## Ag₂In₂Te₃S [C2]
HSE06@PBE results
calculated energy gap: 0.93 eV

## HgSnS [P3m1], (11-20) surface, 7.9 Å film
LDA results
remark: doubtful: it includes the strain energy of another functional's geometry
surface formation energy: 0.33 J m⁻²